compound, space group, method, enthalpy of formation [eV per atom]
Pt3Pd3GeSi2, P-62m, r²SCAN, -0.64
HfTaO4, "P-4m2, No. 115", GGA-PBEsol, -3.02